Simulation summary

Compound & Space group & Case & Theory & Remark & Result \\
\hline
MgCd6HgTe8 & P1 & neutral Hg interstitial, 32-atom cell, from the pure elements & DFT-PBEsol & - & formation energy 1.03 eV \\
Pd5Te2 & C2/m & (100) surface, 12.4 Å film & DFT-PBEsol & doubtful: the cells may differ in a second way, such as a distortion that only some of them made, so their differences needn't come from the stated change & work function 4.84 eV \\
hexagonal NiAg$_{2}$Al$_{3}$ & P$\bar{6}$m2, No. 187 & Al$_{\mathrm{i}}^{0}$ defect, 24-atom host supercell, chemical potentials taken from the elemental phases & DFT (r2SCAN) & - & formation energy 1.48 eV \\
HfNb7C6Si2 & P3m1 & - & DFT (LDA) & - & density of states within about 0.4 eV of the Fermi level 0.405 states/eV per atom \\
hexagonal Cu$_{5}$Al(10$\bar{1}$0) surface & P$\bar{6}$2m, No. 189 & 3.8-Å-thick slab & vdW-DF3-opt2 & doubtful: it includes the strain energy of another functional's geometry & surface energy 1.85 J/m2 \\
hexagonal LaNbSi$_{3}$ & P6$_{3}$/mmc, No. 194 & - & PET-MAD-S 1.6 (machine-learned potential) & without LO-TO splitting & highest zone-center phonon frequency 458 cm-1 \\
monoclinic lanthanum metaborate (LaB$_{3}$O$_{6}$) & C2/c, No. 15 & P$_{\mathrm{O}}$ defect (site 1 of 3), 1 out of 36 & DFT (r2SCAN) & doubtful: the cell isn't fully relaxed & net spin moment of the cell 1 μB; largest spin moment on one atom 0.298 μB \\
orthorhombic V$_{3}$AsN & Cmcm, No. 63 & O$_{\mathrm{N}}$ defect, 1 out of 6 & DFT (r2SCAN) & - & substitution energy -0.89 eV \\
tetragonal W$_{5}$GeSi$_{9}$ & I4mm, No. 107 & Nb$_{\mathrm{W}}$ defect (site 1 of 5), doped with 20% niobium & DFT (r2SCAN) & - & density of states within about 0.4 eV of the Fermi level 0.174 states/eV per atom \\
orthorhombic Zr$_{2}$CuSi$_{4}$ & Cmcm, No. 63 & - & r2SCAN+D3(BJ)-ATM & - & volume 15.8 Å³/atom \\
monoclinic TaCrGa & C2/m, No. 12 & Fe$_{\mathrm{Cr}}$ defect, 1 out of 12 & DFT (r2SCAN) & doubtful & substitution energy -1.30 eV \\
tetragonal Ta$_{4}$Mo$_{5}$ & I4/mmm, No. 139 & Nb$_{\mathrm{Ta}}$ defect, 1 out of 12 & DFT (LDA) & doubtful: it includes the strain energy of another functional's geometry & substitution energy 0.09 eV \\
monoclinic CaMgAuIn & C2/m, No. 12 & - & DFT (r2SCAN) & - & volume 23.8 Å³/atom \\
rhombohedral Ga$_{5}$PAs$_{3}$Sb & R3m, No. 160 & Bi$_{\mathrm{As}}$ defect (site 1 of 3), 1 out of 12 & DFT (r2SCAN) & - & lattice constant a 4.070 Å; lattice constant c 49.83 Å; mean distance from the doped site to its 4 nearest neighbours 2.641 Å; change in volume per atom 1.751 % \\
monoclinic AgAuAl$_{2}$O$_{4}$ & C2/m, No. 12 & - & DFT-PBEsol & - & volume 11.0 Å³/atom \\
tetragonal LaSc$_{3}$Zn$_{4}$ & P4/mmm, No. 123 & La$_{\mathrm{i}}^{0}$ defect, 32-atom host supercell, chemical potentials taken from the elemental phases & DFT (r2SCAN) & - & formation energy 3.30 eV \\
monoclinic Ti$_{2}$Te(001) surface & C2/m, No. 12 & 9.4-Å-thick slab & v2-sregTM & doubtful: the average over energy may be far from the value at the Fermi level itself, and can even change the other way & density of states within about 0.2 eV of the Fermi level 1.125 states/eV per atom \\
orthorhombic CsK$_{2}$CdF$_{5}$ & Immm, No. 71 & K$_{\mathrm{i}}^{0}$ defect, 36-atom supercell & DFT (r2SCAN) & - & largest shift of a host atom 1.308 Å \\
monoclinic ZrVTe$_{4}$ & P2/m, No. 10 & nanosheet, thickness of 2 layers & PBEsol+DMFT & - & largest lasting moment of a d shell in the paramagnet 1.584 μB; largest instantaneous moment of a d shell 2.328 μB; mass enhancement of the quasiparticles 2.506 \\
rhombohedral YAuO$_{2}$(11$\bar{2}$0) surface & R$\bar{3}$m, No. 166 & 12.4-Å-thick slab & hybrid DFT (HSE06) & - & ionization energy 5.06 eV \\
orthorhombic Pb$_{3}$SnS$_{4}$ & Cmmm, No. 65 & Al$_{\mathrm{Pb}}$ defect (site 2 of 2), 1 out of 12 & DFT-PBEsol & - & lattice constant a 8.300 Å; lattice constant b 11.73 Å; lattice constant c 4.113 Å; mean distance from the doped site to its 6 nearest neighbours 2.593 Å; change in volume per atom -0.639 % \\
Ti4Mo3 & R-3m & (0001) surface, 12.8 Å film & hybrid DFT (HSE06) & - & density of states within about 0.2 eV of the Fermi level 1.032 states/eV per atom \\
orthorhombic TiTaNi$_{2}$Si$_{4}$ & Pmm2, No. 25 & - & HSE12 & - & calculated band gap 0.00 eV \\
hexagonal BaPdIn(10$\bar{1}$0) surface & P$\bar{6}$2m, No. 189 & 6.7-Å-thick slab & r2SCAN+D3(BJ) & - & calculated band gap 0.00 eV \\
monoclinic SrAgVTe$_{3}$(001) surface & P2$_{1}$/m, No. 11 & 9.4-Å-thick slab & mBEEF & - & work function 5.35 eV \\
Mg3Ga2GeO8 & Cm & neutral Mg-on-Ga antisite (site 2 of 2), 28-atom cell, from the pure elements & WC & doubtful: it includes the strain energy of another functional's geometry & formation energy 0.41 eV \\
cubic Ca$_{6}$MoO$_{8}$ & Fm$\bar{3}$m, No. 225 & Va$_{\mathrm{O}}^{0}$ defect (6-fold site), 30-atom supercell & GAM & - & density of states within about 0.4 eV of the Fermi level 0.302 states/eV per atom; spin polarisation near the Fermi level 93.03 %; net spin moment of the cell 4 μB; largest spin moment on one atom 1.808 μB \\
monoclinic In$_{5}$GaSe$_{3}$S$_{3}$ & Cm, No. 8 & nanosheet, 1 layer thick & r2SCAN+D3(BJ) & - & formation energy -0.65 eV/atom \\
monoclinic HfPt$_{3}$S$_{8}$ & C2/m, No. 12 & nanosheet, 1 layer thick & DFT (r2SCAN) & - & ionization energy 6.48 eV \\
tetragonal Ta$_{2}$MoRh$_{9}$ & P4/mmm, No. 123 & Va$_{\mathrm{Rh}}^{0}$ defect (site 4 of 4), 48-atom host supercell, chemical potentials taken from the elemental phases & hybrid DFT (HSE06) & doubtful: it includes the strain energy of another functional's geometry & formation energy 3.14 eV \\
orthorhombic Cs$_{4}$Mg$_{2}$Cd$_{2}$SbAs$_{3}$ & Fmm2, No. 42 & - & DFT (r2SCAN) & - & hole mass (harmonic mean over directions) 0.510 m_e; shear modulus (Hill average) 13.94 GPa; Young's modulus (Hill average) 34.09 GPa; energy of mixing from Cs2MgCdAs2 and Cs2MgCdSb2 in the P-4m2 structure 9.274 meV/atom; Poisson's ratio (Hill average) 0.223; longitudinal speed of sound in a polycrystal 2.841 km/s \\
monoclinic PtPd$_{2}$Au & C2/m, No. 12 & Li$_{\mathrm{Au}}$ defect, 1 out of 9 & DFT-PBEsol & - & substitution energy -1.29 eV \\